Q: What does r2SCAN+rVV10 give for the ligand transfer F* + HfCl4 → Cl* + HfFCl3, which hands Cl to a top Si atom (originally bonded to 3 O and 1 F) on α-cristobalite SiO$_{2}$(101) at a surface fluorine density of 4.9 nm⁻² (1.63 nm² surface cell)?
A: The Cl-Si distance at the transition state (a bond that the reaction forms) is 2.26 Å, the Hf-F distance at the transition state (a bond that the reaction forms) is 2.11 Å, the Hf-Cl distance at the transition state (a bond that the reaction breaks) is 2.61 Å, the F-Si distance at the transition state (a bond that the reaction breaks) is 1.86 Å and the lower bound on the transition state's imaginary frequency is 33 cm-1.